Computed values

Crystal & Space group & System & Functional & Result \\
\hline
KNa2Cl3(010) surface & Immm, orthorhombic & d_slab = 11.8 Å & GGA-PBEsol & mean nearest-neighbor separation 2.843 Å; film thickness measured between the outermost atomic centers 9.189 Å; shortest interatomic distance 2.791 Å \\
1T'-molybdenum ditelluride & - & 2D form, 1 layer thick & PBE+D3(BJ) & mean nearest-neighbor separation 2.724 Å; geometric thickness (center to center of the outermost atoms) 4.128 Å; lattice parameter along the a axis 3.359 Å; lattice constant b 6.347 Å \\
argutite (germania) & - & (100) surface, d_slab = 4.4 Å & GGA-PBEsol & mean nearest-neighbor separation 1.821 Å; film thickness measured between the outermost atomic centers 4.108 Å; shortest interatomic distance 1.819 Å \\
Ru5Rh2 & C2/m & (100) surface, 13.2 Å film & r²SCAN & mean nearest-neighbor separation 2.595 Å; film thickness measured between the outermost atomic centers 12.32 Å; shortest interatomic distance 2.507 Å \\
MgZnO2 & P4/mmm & (110) surface, 4.3 Å film & GGA-PBE & mean nearest-neighbor separation 2.128 Å; film thickness measured between the outermost atomic centers 2.280 Å; shortest interatomic distance 2.110 Å \\
TiTaSi2(100) surface & Immm, orthorhombic & d_slab = 8.9 Å & GGA-PBE & mean nearest-neighbor separation 2.569 Å; film thickness measured between the outermost atomic centers 7.242 Å; shortest interatomic distance 2.530 Å \\
MnFe2CoNi2 & P2/m & (001) surface, 6.1 Å film & GGA-PBE & mean nearest-neighbor separation 2.436 Å; film thickness measured between the outermost atomic centers 4.075 Å; shortest interatomic distance 2.411 Å \\
InAl2P3(11-20) surface & P3m1, trigonal & d_slab = 4.0 Å & GGA-PBEsol & mean nearest-neighbor separation 2.332 Å; film thickness measured between the outermost atomic centers 2.683 Å; shortest interatomic distance 2.294 Å \\
HfNbS4 & P2/m, monoclinic & 2D form, N = 2 layers & PBE+D3(BJ) & mean nearest-neighbor separation 2.487 Å; geometric thickness (center to center of the outermost atoms) 8.789 Å; average layer-to-layer distance 5.754 Å \\
Ni3In2Bi2(001) surface & C2/m, monoclinic & d_slab = 15.4 Å & r²SCAN & mean nearest-neighbor separation 2.597 Å; film thickness measured between the outermost atomic centers 13.23 Å; shortest interatomic distance 2.568 Å \\
PtSeTe(11-20) surface & P3m1, trigonal & d_slab = 5.9 Å & GGA-PBE & mean nearest-neighbor separation 2.539 Å; film thickness measured between the outermost atomic centers 3.688 Å; shortest interatomic distance 2.450 Å \\
Bi4Sb2Te9 & C2/m, monoclinic & 2D form, 1 layer thick & PBE+D3(BJ) & mean nearest-neighbor separation 3.050 Å; geometric thickness (center to center of the outermost atoms) 7.631 Å; lattice parameter along the a axis 4.308 Å; lattice constant b 22.44 Å \\